bcc Mo Σ17(530)/[001] symmetric tilt GB with Sc solute atoms, 1.15 solute atoms per nm²
functional: RPBE
remark: the same calculation in r2SCAN missed its lab check
segregation energy from its most stable site in bulk Mo (negative if bound) (most stable site): -0.45 eV

Ir(100) surface carrying 3.4 adsorbed oxygen atoms per nm², with no termination before adsorption, reaction O(g) → O(surface), 1.18 nm² cell
functional: r²SCAN+rVV10
remark: this method missed its lab check
mean reaction energy (from zero up to this coverage): -5.03 eV

elementary step SiCl3N(C(CH3)(NCH3))(CH3)* → SiCl3* + Me-amd* on CoSi2(110) with mixed Co/Si termination, Me-amd: N,N'-dimethylacetamidinate
functional: r²SCAN+rVV10//rev-vdW-DF2
remark: the same calculation in rev-vdW-DF2 missed its lab check; the saddle is mainly another motion than the bond's breaking
energy of the transition state relative to the gas-phase reactant: -0.36 eV

clean Ge(111)-2×2 with adatoms, reaction PH2C(CH3)3(g) → PH2* + C(CH3)3* (dissociative adsorption; PH2 goes to the Ge rest atom and C(CH3)3 to the Ge adatom) at an adatom and the nearest rest atom (bare Ge and bare Ge), 1.66 nm² cell
functional: HSE06-D3(BJ)//r²SCAN+rVV10
remark: r2SCAN+rVV10 missed its lab check on barriers; other bonds change too
reverse barrier: 2.08 eV

surface step Al(CH3)* + H* → Al* + CH4* on the Al/Ru-terminated RuAl(110) surface
functional: rev-vdW-DF2
remark: this method puts whole depositions too far uphill
reaction energy (each species adsorbed separately): 0.52 eV

GaN(10-10) with NH2 on all top-layer Ga sites and H on all top-layer N sites, one per site, recoil ejection of NH2 from the surface, kick along the outward normal to the group NH2 as a whole, which has 1 N-Ga bond to the surface and whose N lies 0.73 Å below the highest atom, 0.99 nm² cell at 0 K, one trajectory after a recoil of 4.192 eV
functional: r²SCAN molecular dynamics
gain in potential energy (at 7.94 fs): 1.11 eV
gain in potential energy (at 16.9 fs): 2.25 eV
gain in potential energy (at 30.4 fs): 3.11 eV
gain in potential energy (at 48.4 fs): 3.55 eV
gain in potential energy (at 70.9 fs): 3.73 eV
gain in potential energy (at 97.9 fs): 3.83 eV

amorphous In-Ga-Zn oxide (In:Ga:Zn = 3:2:1), O atom (bonded to 2 In and 1 Ga; 3.79 Å from the defect) at an O vacancy holding one H (charge -1; as H on metal; the missing O was bonded to 1 In and 2 Ga; nearest metals Ga at 1.8 Å, In at 2.4 Å, Ga at 2.8 Å, In at 3.4 Å and Ga at 3.5 Å)
functional: LAK on r²SCAN geometries
remark: such values missed their lab check; a learned potential made the glass; it may ionize in a larger cell; metals trap two of the electrons, and in HSE06 such forms are almost never as stable as charge +1
quadrupole coupling C_Q of ¹⁷O: 3.94 MHz

clean m-HfO2(001), surface Hf atom (bonded to 5 O, and to F of the adsorbate; 0.9 Å below the adsorbate-free surface's top heavy atom) beside intact adsorbed NF3, coverage 0.95 per nm²
functional: HSE06 ΔSCF on r²SCAN+rVV10 geometries
remark: its lab check passed, but had no case like this; the surface is metastable, as it has a lower form; its calibration, in a metal, may not carry over; at best metastable, as a reacted form is lower; less sure for a transition metal in a compound
core-level Hf 4f7/2 binding energy (from the vacuum level of the adsorbate-free surface, calibrated to one measured line): 22.24 eV